| Compound | Space group | System | Method | Result |
|---|---|---|---|---|
| ScCo4Al8 | Immm, orthorhombic | - | DFT-LDA | density of states within about 0.4 eV of the Fermi energy 0.714 states/eV per atom |
| scandium polonide (ScPo) | P63/mmc, hexagonal | (11-20) face, slab thickness = 4.0 Å | DFT-LDA | workfunction 3.67 eV |
| BaAg2BSe4 | I-42m | (100) surface, 10.2 Å film | DFT-LDA | density of states within about 0.2 eV of the Fermi energy 0.434 states/eV per atom |
| La2NTe | Cccm, orthorhombic | neutral missing N atom, supercell size: 32 atoms, reference: pure elements | PET-OMAD-S (machine-learned potential) | E_form 2.65 eV |